DFT results

Ta(NH)Cl*-to-Ta(HCl)N* step on an ε-TaN(10-11) slab terminated by N atoms by harmonic transition-state theory on RPBE//rev-vdW-DF2 (remark: only an estimate, as no saddle converged) -> log10 k_f(200 °C) in s⁻¹ -15.3, log10 k_f(300 °C) in s⁻¹ -10.2, log10 k_f(400 °C) in s⁻¹ -6.7, common logarithm of the rate constant of the back reaction in s⁻¹ at 300 °C 10.5
reaction Ru(tmm)(CO)3* → Ru(CH2C(CH)CH2)(CO)3* + H* on Ru(0001) precovered with 3.1 tmm per nm², 1.59 nm² cell, tmm: trimethylenemethane by harmonic transition-state theory on rev-vdW-DF2 (remark: this method missed its lab check on clean surfaces' barriers; may be too fast, as any rise to the separated fragments isn't counted) -> log10 k_f(200 °C) in s⁻¹ 1.4, log10 k_f(300 °C) in s⁻¹ 2.9, log10 k_f(400 °C) in s⁻¹ 4.0, decadic logarithm of the reactive sticking coefficient at 300 °C in the absence of blocking by the layer -10.4
reaction Ti(CH3CH(CH2)CH3)(N(CH3)2)2Cl* → Ti(CH3C(CH2)CH3)(N(CH3)2)2Cl* + H* on Al-terminated Al3Ti(110) by harmonic transition-state theory on rev-vdW-DF2 (remark: this method missed its lab check on barriers; further bonds break past the saddle) -> log10 k_f(200 °C) in s⁻¹ 2.9, log10 k_f(300 °C) in s⁻¹ 4.8, log10 k_f(400 °C) in s⁻¹ 6.2, log10 of the reverse rate constant in s⁻¹ at 300 °C, per site at unit coverages 6.8
decomposition of adsorbed Co(CH2CCH2)(CO)3 to adsorbed Co(CH2CCH2)(CO)2 and adsorbed CO on the Co(0001) surface by harmonic transition-state theory on RPBE//rev-vdW-DF2 -> log10 k_f(200 °C) in s⁻¹ 13.0, log10 k_f(300 °C) in s⁻¹ 13.0, log10 k_f(400 °C) in s⁻¹ 13.1, log10 of the reverse rate constant in s⁻¹ at 300 °C, per site at unit coverages 7.3
formation of cyclo[C(CH2CH3)CH2CH2CH2CH2CH]* and H* from cyclo[C(CH2CH3)CH2CH2CH2CH2CH2]* on the Mo(321) facet by harmonic transition-state theory on RPBE//rev-vdW-DF2 -> log10 k_f(200 °C) in s⁻¹ 10.3, log10 k_f(300 °C) in s⁻¹ 10.8, log10 k_f(400 °C) in s⁻¹ 11.2, log10 of the reverse rate constant in s⁻¹ at 300 °C, per site at unit coverages 4.8
loss of one O atom from adsorbed CH3C(N)(O)N to the Cu(111) surface, leaving CH3C(N)N* and O* by harmonic transition-state theory on r2SCAN+rVV10//rev-vdW-DF2 (remark: the same calculation in rev-vdW-DF2 missed its lab check on barriers) -> log10 k_f(200 °C) in s⁻¹ 12.0, log10 k_f(300 °C) in s⁻¹ 12.2, log10 k_f(400 °C) in s⁻¹ 12.3, log10 of the reverse rate constant in s⁻¹ at 300 °C, per site at unit coverages -1.1
the reaction CH3NC(CH3)NC* + O* → CH2NC(CH3)NC* + OH* on Rh(111) by harmonic transition-state theory on RPBE//rev-vdW-DF2 -> log10 k_fwd (s⁻¹ per site, unit coverages) at 200 °C -1.7, log10 k_fwd (s⁻¹ per site, unit coverages) at 300 °C 0.7, log10 k_fwd (s⁻¹ per site, unit coverages) at 400 °C 2.5, log10 of the reverse rate constant in s⁻¹ at 300 °C, per site at unit coverages 3.2
the reaction NH* + O* → OH* + N* on Al-terminated θ-CuAl2(001) by harmonic transition-state theory on r2SCAN+rVV10//rev-vdW-DF2 (remark: the same calculation in rev-vdW-DF2 missed its lab check on barriers) -> log10 k_fwd (s⁻¹ per site, unit coverages) at 200 °C -9.0, log10 k_fwd (s⁻¹ per site, unit coverages) at 300 °C -5.2, log10 k_fwd (s⁻¹ per site, unit coverages) at 400 °C -2.5, log10 of the reverse rate constant in s⁻¹ at 300 °C, per site at unit coverages 5.8